DFT results

When the $\mathrm{N_{O}}$ defect (next to 1 Nb) in B-Nb$_2$O$_5$ (1 in 20) is calculated with DFT-PBE, the cell spin magnetic moment is 1 Bohr magnetons and the largest single-site spin moment (m$_{max}$) is 0.527 Bohr magnetons.

We ran DFT-PBE on the $\mathrm{N_{O}}$ defect (1-fold site) in CoSO$_4$ (space group #63) (1 in 24) and found that its cell spin magnetic moment is 19 Bohr magnetons and its largest single-site spin moment (m$_{max}$) is 2.560 Bohr magnetons.